Simulation summary

| Compound | Space group | Theory | Result |
|---|---|---|---|
| CrW5Ta | Fmm2 | MACE-MPA-0 (machine-learned potential) | lowest optical-branch frequency at the BZ center (negative for an imaginary mode) 53.12 cm^-1 |
| Hf4NbC4 | I4/m | r²SCAN | cell volume per atom 13.5 Å³/atom |